Simulation summary

Q: What does PET-OMAD-S (machine-learned potential) give for Al2B2P3Sb (space group R3m, no. 160) (remark: without LO-TO splitting)?
A: The highest zone-center phonon is 730 cm⁻¹.

Task: estimate the PET-OMat-S (machine-learned potential) result for HfTiAu2 (space group P4mm) (at 2.5 GPa) (remark: without LO-TO splitting).
Answer: highest zone-center phonon 248 cm⁻¹

Q: What does HSE03 give for NbMo3 (space group Immm, no. 71) (remark: without LO-TO splitting)?
A: The highest zone-center phonon is 274 cm⁻¹.

Task: estimate the PBEsol result for Al3TiRh4 (space group P4/mmm, no. 123) (remark: without LO-TO splitting).
Answer: highest zone-center phonon 374 cm⁻¹